Calculated properties

When a Zn atom (bonded to 4 O at 1.88 to 2.05 Å) in In-Ga-Zn oxide (amorphous, 3:1:2 metal atomic ratio) (quenched sample no. 2, free of defects) is calculated with DFT (r2SCAN) (remark: such values missed their lab check; a learned potential made the glass), the QCC C_Q for Zn-67 is -21.9 MHz and the η (EFG) is 0.86.

We ran LAK on r2SCAN geometries on a Zn atom (neighbours O at 1.96, 1.97, 1.99 and 2.02 Å; nearest metal In at 2.96 Å; 2.57 Å from the defect) at interstitial H (charge +1; as a hydroxyl; nearest metals Zn at 2.6 Å, Zn at 2.6 Å and In at 3.1 Å) in low-density amorphous structure of InGaZnO4 at 4.75 grams per cubic centimetre (remark: such values missed their lab check; a learned potential made the glass; the sign means little, as η is near 1) and found that its QCC C_Q for Zn-67 is -9.4 MHz and its η (EFG) is 1.

We ran DFT (r2SCAN) on a Zn atom (bonded to 4 O; 2.65 Å from the defect) at interstitial H (charge -1; as H on metal; nearest metals Zn at 1.7 Å, Zn at 1.7 Å, Zn at 2.6 Å, Zn at 2.6 Å and Zn at 2.7 Å) in amorphous In-Zn oxide (In:Zn = 1:3) (remark: such values missed their lab check; a learned potential made the glass; usually not the lowest form at this charge) and found that its QCC C_Q for Zn-67 is 27.7 MHz and its η (EFG) is 0.30.

We ran LAK on r2SCAN geometries on a Zn atom (bonded to 4 O; 3.91 Å from the defect) at an O vacancy (charge 0; the missing O was bonded to 1 In and 3 Zn; nearest metals Zn at 1.5 Å, Zn at 1.6 Å, In at 2.0 Å, Zn at 3.1 Å and Ga at 3.6 Å) in amorphous In-Ga-Zn oxide (In:Ga:Zn = 2:1:2) (remark: such values missed their lab check; a learned potential made the glass) and found that its QCC C_Q for Zn-67 is 19.6 MHz.

When a Zn atom (bonded to 4 O at 1.90 to 2.03 Å) (the higher in coupling of 2 such) in In-Ga-Zn oxide (amorphous, 1:1:2 metal atomic ratio) (quenched sample no. 1, free of defects) is calculated with DFT (r2SCAN) (remark: such values missed their lab check; a learned potential made the glass), the QCC C_Q for Zn-67 is 19.8 MHz and the η (EFG) is 0.88.

We ran HSE06 on r2SCAN geometries on a Zn atom (bonded to 4 O; 3.45 Å from the defect) at an O vacancy (charge 0; the missing O was bonded to 1 Ga and 3 Zn; nearest metals Zn at 1.5 Å, Ga at 1.6 Å, Zn at 2.2 Å, Zn at 2.6 Å and Zn at 2.8 Å) in In-Ga-Zn oxide (amorphous, 1:1:4 metal atomic ratio) (remark: such values missed their lab check; a learned potential made the glass; includes a lasting rearrangement of the glass) and found that its QCC C_Q for Zn-67 is 15.3 MHz.

When a Zn atom (bonded to 4 O; 3.72 Å from the defect) at interstitial H (charge -1; as H on metal; nearest metals Zn at 1.6 Å, Zn at 1.7 Å, Zn at 2.7 Å, Zn at 2.8 Å and In at 2.8 Å) in amorphous indium zinc oxide with an atomic In:Zn ratio of 1:5 is calculated with DFT (r2SCAN) (remark: such values missed their lab check; a learned potential made the glass; usually not the lowest form at this charge), the QCC C_Q for Zn-67 is 20.9 MHz and the η (EFG) is 0.47.

We ran DFT (r2SCAN) on a Zn atom (bonded to 4 O; 3.01 Å from the defect) at interstitial H (charge +1; as a hydroxyl; nearest metals Zn at 2.3 Å, Zn at 2.4 Å, Zn at 2.5 Å, Zn at 2.7 Å and Zn at 3.0 Å) in amorphous gallium zinc oxide with an atomic Ga:Zn ratio of 1:5 (remark: such values missed their lab check; a learned potential made the glass) and found that its QCC C_Q for Zn-67 is 22.9 MHz and its η (EFG) is 0.58.

We ran HSE06 on r2SCAN geometries on a Zn atom (bonded to 4 O; 3.25 Å from the defect) at an O vacancy holding one H (charge +1; as H on metal; the missing O was bonded to 2 In, 1 Ga and 1 Zn; nearest metals In at 1.8 Å, Zn at 2.2 Å, Ga at 2.2 Å, In at 2.5 Å and Zn at 3.4 Å) in In-Ga-Zn oxide (amorphous, 1:3:6 metal atomic ratio) (remark: such values missed their lab check; a learned potential made the glass; includes a lasting rearrangement of the glass) and found that its QCC C_Q for Zn-67 is 23.0 MHz.

When a Zn atom (bonded to 4 O; 3.37 Å from the defect) at interstitial H (charge +1; as a hydroxyl; nearest metals Ga at 2.2 Å, Zn at 2.4 Å, Zn at 2.5 Å, Zn at 2.6 Å and Ga at 2.7 Å) in amorphous gallium zinc oxide with an atomic Ga:Zn ratio of 1:1 is calculated with HSE06 on r2SCAN geometries (remark: such values missed their lab check; a learned potential made the glass), the QCC C_Q for Zn-67 is 30.5 MHz.

When a Zn atom (bonded to 4 O; 3.49 Å from the defect) at an O vacancy (charge 0; the missing O was bonded to 1 In, 1 Ga and 1 Zn; nearest metals Zn at 1.5 Å, Ga at 1.7 Å, In at 2.1 Å, Ga at 2.9 Å and Zn at 3.5 Å) in In-Ga-Zn oxide (amorphous, 2:1:1 metal atomic ratio) is calculated with HSE06 on r2SCAN geometries (remark: such values missed their lab check; a learned potential made the glass), the QCC C_Q for Zn-67 is 23.0 MHz.

When a Zn atom (bonded to 4 O at 1.96 to 2.07 Å) in In-Ga-Zn oxide (amorphous, 5:1:3 metal atomic ratio) (quenched sample no. 3, free of defects) is calculated with r2SCAN with semicore states (remark: such values missed their lab check; a learned potential made the glass), the QCC C_Q for Zn-67 is 12.3 MHz.

We ran r2SCAN with semicore states on a Zn atom (bonded to 4 O at 1.95 to 2.13 Å) in In-Ga-Zn oxide (amorphous, 3:1:1 metal atomic ratio) (quenched sample no. 1, free of defects) (remark: such values missed their lab check; a learned potential made the glass) and found that its QCC C_Q for Zn-67 is 27.4 MHz.

We ran DFT (r2SCAN) on a Zn atom (bonded to 5 O at 1.98 to 2.30 Å) in amorphous Ga-Zn oxide (Ga:Zn = 1:2) (defect-free, quenched sample 1) (remark: such values missed their lab check; a learned potential made the glass; the sign means little, as η is near 1) and found that its QCC C_Q for Zn-67 is -14.6 MHz and its η (EFG) is 0.92.

We ran DFT (r2SCAN) on a Zn atom (bonded to 5 O; 3.91 Å from the defect) at an O vacancy holding one H (charge -1; as H on metal; the missing O was bonded to 3 In; nearest metals In at 1.7 Å, In at 2.1 Å, In at 2.3 Å, Ga at 3.0 Å and Zn at 3.1 Å) in In-Ga-Zn oxide (amorphous, 4:2:3 metal atomic ratio) (remark: such values missed their lab check; a learned potential made the glass; it may ionize in a larger cell; metals trap two of the electrons, and in HSE06 such forms are almost never as stable as charge +1) and found that its QCC C_Q for Zn-67 is -15.8 MHz and its η (EFG) is 0.20.

When a Zn atom (bonded to 4 O; 3.41 Å from the defect) at an O vacancy holding one H (charge +1; as H on metal; the missing O was bonded to 2 In and 1 Zn; nearest metals Zn at 1.9 Å, In at 1.9 Å, In at 2.1 Å, Zn at 3.4 Å and Zn at 3.5 Å) in amorphous indium zinc oxide with an atomic In:Zn ratio of 1:1 is calculated with HSE06 on r2SCAN geometries (remark: such values missed their lab check; a learned potential made the glass), the QCC C_Q for Zn-67 is 20.4 MHz.

We ran DFT (r2SCAN) on a Zn atom (bonded to 4 O; 3.17 Å from the defect) at an O vacancy holding one H (charge +1; as H on metal; the missing O was bonded to 3 Ga; nearest metals Ga at 1.7 Å, Ga at 1.8 Å, Ga at 2.2 Å, Ga at 3.5 Å and Ga at 3.5 Å) in amorphous gallium zinc oxide with an atomic Ga:Zn ratio of 5:1 (remark: such values missed their lab check; a learned potential made the glass) and found that its QCC C_Q for Zn-67 is 43.9 MHz and its η (EFG) is 0.08.

When a Zn atom (bonded to 4 O at 1.96 to 2.03 Å) in In-Ga-Zn oxide (amorphous, 1:3:2 metal atomic ratio) (quenched sample no. 4, free of defects) is calculated with LAK on r2SCAN geometries (remark: such values missed their lab check; a learned potential made the glass), the QCC C_Q for Zn-67 is 18.2 MHz.

When a Zn atom (bonded to 4 O at 1.91 to 2.15 Å) in amorphous indium zinc oxide with an atomic In:Zn ratio of 2:1 (quenched sample no. 1, free of defects) is calculated with DFT (r2SCAN) (remark: such values missed their lab check; a learned potential made the glass), the QCC C_Q for Zn-67 is 25.5 MHz and the η (EFG) is 0.47.